Simulation summary

Bi4Rh3CoP4 (#1), -2% (100) biaxial strain by r²SCAN (remark: doubtful: the average over energy may be far from the value at the Fermi level itself, and can even change the other way) → electronic DOS in a window of about ±0.4 eV centered on the Fermi energy 0.193 states/eV per atom
Co2C (#58) by LDA → electronic DOS in a window of about ±0.2 eV centered on the Fermi energy 0.924 states/eV per atom
Al2Au2SeS3 (#5), lattice fixed to that of Ag2Al2SeS3 by HSE → calculated Eg^dir 3.091 eV, hole effective mass (harmonic mean over directions) 0.646 m0
V2Nb2Si3 (#12) by HSE → formation energy per atom -0.4 eV per atom